Computed values

[PET-MAD-S 1.6 (machine-learned potential)] pyrite-type PdSe2, (001) face, 6.3 Å thick film: surface energy = 0.2 J/m²
[PBE] Nb3CN2 (space group Immm, orthorhombic), (001) face, 14.1 Å thick film (remark: doubtful: it includes the strain energy of another functional's geometry): surface energy = 1.8 J/m²
[PBEsol] AlCu (space group R-3m, rhombohedral), (11-20) face, 6.9 Å thick film: surface energy = 1.3 J/m²
[MACE-MPA-0 (machine-learned potential)] NaSrAs (space group P-62m, hexagonal), (10-10) face, 20.2 Å thick film: surface energy = 0.7 J/m²
[r2SCAN+SOC] HfTi2N3 (space group P-3m1, trigonal), (10-10) face, 5.3 Å thick film (remark: doubtful: it includes the strain energy of another functional's geometry): surface energy = 2.8 J/m²
[PBE+D3(BJ)] K2HgO2 (space group I4/mmm, tetragonal), (100) face, 3.9 Å thick film (remark: doubtful: it includes the strain energy of another functional's geometry): surface energy = 0.4 J/m²
[PBEsol] α-GeTe, (11-20) face, 4.2 Å thick film (remark: doubtful: it includes the strain energy of another functional's geometry): surface energy = 0.4 J/m²
[EAM (force field)] fcc Au, (111) face, 4.7 Å thick film: surface energy = 0.5 J/m² [observed: Au (Fm-3m): mean surface energy = 1.35 J/m² (solid-vapor interface)]
[PBE] rock-salt InN, (001) face, 7.0 Å thick film (remark: doubtful: it includes the strain energy of another functional's geometry): surface energy = 0.7 J/m²
[LDA] PtNiSi2 (space group Pmc21), (010) surface, 5.8 Å film (remark: doubtful: it includes the strain energy of another functional's geometry): surface energy = 2.6 J/m²
[LDA] ordered PbZr0.5Ti0.5O3 (space group Amm2, orthorhombic), (010) face, 4.0 Å thick film (remark: doubtful: it includes the strain energy of another functional's geometry): surface energy = 1.4 J/m²
[r2SCAN+D4] ordered Mg0.75Zn0.25O (space group P4/mmm, tetragonal), (110) face, 8.5 Å thick film: surface energy = 1.2 J/m²
[MEAM (force field)] L11 PtCu (space group R-3m), (10-10) surface, 4.7 Å film: surface energy = 1.7 J/m²
[PW91] LaB6 (space group Pm-3m, cubic), (111) face, 7.2 Å thick film (remark: doubtful: it includes the strain energy of another functional's geometry): surface energy = 1.6 J/m²
[WC] LaYO3 (space group R32), (10-10) surface, 5.2 Å film (remark: doubtful: it includes the strain energy of another functional's geometry): surface energy = 1.2 J/m²
[PBE+D4] BiSb3SeTe5 (space group Cm, monoclinic), (010) face, 4.3 Å thick film (remark: doubtful: it includes the strain energy of another functional's geometry): surface energy = 0.4 J/m²
[PBE] Cd5S3Se2 (space group R3m), (11-20) surface, 6.4 Å film: surface energy = 0.3 J/m²
[MACE-MPA-0 (machine-learned potential)] body-centered cubic K, (111) face, 7.6 Å thick film: surface energy = 0.1 J/m² [observed: K (bcc, Im-3m): mean surface energy = 0.149 J/m²]
[PBE] wurtzite GaSb (space group P63mc), (10-10) surface, 15.2 Å film: surface energy = 0.4 J/m²
[r2SCAN+rVV10] Ti3Nb2N5 (space group Immm, orthorhombic), (001) face, 15.2 Å thick film (remark: doubtful: it includes the strain energy of another functional's geometry): surface energy = 3.0 J/m²
[PBEsol] defect stannite ZnGa2S4, (101) face, 4.7 Å thick film: surface energy = 0.6 J/m²
[LDA] LaSO (space group Cmce, orthorhombic), (110) face, 8.1 Å thick film: surface energy = 1.2 J/m²
[PBE] RuVO4 (space group Cmmm, orthorhombic), (100) face, 6.5 Å thick film (remark: doubtful: it includes the strain energy of another functional's geometry): surface energy = 0.9 J/m²
[PBEsol] Ta2WCo9 (space group R-3m), (0001) surface, 12.3 Å film: surface energy = 3.2 J/m²
[PBEsol] ε-Au3In, (100) face, 7.1 Å thick film: surface energy = 0.8 J/m²
[PBEsol] Ru2Rh (space group Cmcm, orthorhombic), (001) face, 8.5 Å thick film: surface energy = 2.8 J/m²
[PBE] CoWP (space group Pnma, orthorhombic), (001) face, 13.4 Å thick film (remark: doubtful: it includes the strain energy of another functional's geometry): surface energy = 2.4 J/m²
[MACE-MPA-0 (machine-learned potential)] monoclinic InGaO3 (space group C2/m), (100) surface, 19.0 Å film: surface energy = 0.4 J/m²
[SevenNet-0 (machine-learned potential)] ZnSnO3 (space group C2/m, monoclinic), (100) face, 18.9 Å thick film: surface energy = 0.6 J/m²
[PBE] TiW (space group Cmmm), (010) surface, 4.5 Å film (remark: doubtful: it includes the strain energy of another functional's geometry): surface energy = 2.7 J/m²
[PET-OMat-S (machine-learned potential)] In2GaAs3 (space group I-4m2, tetragonal), (100) face, 6.3 Å thick film: surface energy = 0.5 J/m²
[PBEsol] marcasite-type CuSe2, (100) face, 9.9 Å thick film: surface energy = 0.5 J/m²